According to DFT (LDA), rhombohedral Al7As3P4 in R3m has a harmonic average of the effective mass of holes over crystal directions of 0.308 m_e.
At the GFN1-xTB (tight binding) level, tetragonal B2NP in P-4m2 shows a harmonic average of the effective mass of holes over crystal directions of 0.402 m_e, a Hill shear modulus of 190.8 GPa, a Young's modulus E in the Hill approximation of 450.6 GPa, a C11 of 512.5 GPa and a C12 of 48.33 GPa.
According to DFT-HSE06, monoclinic ordered MgSe0.5S1.5 in Pm (remark: doubtful) has a harmonic average of the effective mass of holes over crystal directions of 0.617 m_e.
At the r²SCAN+rVV10 level, rhombohedral Hg2Pb2Te7Zn3 in R3m shows a harmonic average of the effective mass of holes over crystal directions of 0.470 m_e.
According to AM05, monoclinic Al3Hg3O2SSb3 in Cm (remark: doubtful) has a harmonic average of the effective mass of holes over crystal directions of 0.331 m_e.
According to DFT (LDA), monoclinic KMgNa2P4RbZn3 in Cm (remark: doubtful) has a harmonic average of the effective mass of holes over crystal directions of 0.521 m_e.
According to LAK, tetragonal Br5Cs4Ga in I4 (remark: doubtful) has a harmonic average of the effective mass of holes over crystal directions of 2.832 m_e.
At the AM05 level, orthorhombic F2I2PdRb2 in Pmm2 (remark: doubtful) shows a harmonic average of the effective mass of holes over crystal directions of 1.317 m_e.